At the MACE-MPA-0 (machine-learned potential) level, AlHfSe (space group P4/nmm) shows an E_form of -0.76 eV/atom.

According to hybrid DFT (HSE06), rock-salt NbC (+1.5% uniaxial strain along [111]) has a computed electronic band gap of 0.00 eV. In experiments on unstrained NbC (NaCl type, Fm-3m), the band gap is 0 eV (a metal, no gap).

According to optB86b-vdW, GaSrCaSi (space group Amm2) has an E_form of -0.53 eV/atom.

According to MACE-MPA-0 (machine-learned potential), LaThN2I (space group P21/m) (remark: without LO-TO splitting) has a highest phonon wavenumber at q = 0 (without LO–TO splitting) of 552 1/cm.

At the MS2 level, AuBaGe3 (space group I4mm) shows a computed electronic band gap of 0.00 eV.

At the DFT-PBEsol level, Cs2AsCl5 (space group I4mm) shows a computed electronic band gap of 3.06 eV.

At the r2SCAN+rVV10 level, HfCu2P2 (space group P-3m1) shows a computed electronic band gap of 0.00 eV.

At the DFT (r2SCAN) level, Zr3Mg (space group I4/mmm) (+1.5% biaxial strain in the (001) plane) (remark: without LO-TO splitting) shows a highest phonon wavenumber at q = 0 (without LO–TO splitting) of 259 1/cm.